Calculated properties

## regular Ge-Ge bond plus N near the GeO2-on-Ge(001) interface, 1.1 Å into the Ge from interface 1
HISS results
remark: one site in one model; shallow levels aren't counted; the defect moves or rebonds away from this site; a nearby site is lower; a lower state of another sort isn't counted; includes a wider rearrangement of the stack
thermodynamically stable charge state with the Fermi level at the Ge valence band maximum: 1 e
defect charge state with the Fermi level at the Ge conduction band edge: -1 e